| formula | space group | method | result |
|---|---|---|---|
| rhombohedral Rh4CuGe2 | R-3m | DFT (r2SCAN) | Rh 4d projected DOS at the Fermi level (states/eV per Rh atom) 0.57; Cu 3d projected DOS at the Fermi level (states/eV per Cu atom) 0.31; Ge 4s projected DOS at the Fermi level (states/eV per Ge atom) 0.036; Ge 4p projected DOS at the Fermi level (states/eV per Ge atom) 0.14 |
| rhombohedral Sc2Fe3Ru | R-3m | DFT (r2SCAN) | imaginary part of the interband dielectric function at 3 eV 15; imaginary part of the interband dielectric function at 5 eV 8.2 |
| monoclinic CsHgBr2F | P2_1/m | r2SCAN+rVV10 | electron DOS effective mass 0.48 mₑ; conduction band effective density of states N_c at room temperature 8.3e+18 cm^-3; ΔE to next CB 0.68 eV; effective mass of holes 2.9 mₑ; hole density-of-states effective mass 4.1 mₑ; valence band effective density of states N_v at room temperature 2.1e+20 cm^-3 |
| Ba3Zn2Bi4 | C2/m | r2SCAN+rVV10 | Zn-site V_zz 1.08 ×10²¹ V/m²; asymmetry parameter η of the Zn EFG tensor 0.55; Zn quadrupolar coupling magnitude 3.20 MHz; highest-frequency Zn NQR line 0.911 MHz |